First-principles data

Crystal  Method  Remark  H(products) − H(reactants) at 298 K [kJ mol⁻¹]  Gibbs free energy change for the reaction at 100 °C and 1 bar [kJ mol⁻¹]  Gibbs free energy change for the reaction at 200 °C and 1 bar [kJ mol⁻¹]  Gibbs free energy change for the reaction at 300 °C and 1 bar [kJ mol⁻¹]  Gibbs free energy change for the reaction at 400 °C and 1 bar [kJ mol⁻¹]
the gas-phase ligand exchange MoF5 + SiH2I2 → MoF4I + SiH2FI  ωB97M-V//ωB97X-D3(BJ)  not checked against measurements  -58.2  -57.9  -58.3  -58.8  -59.2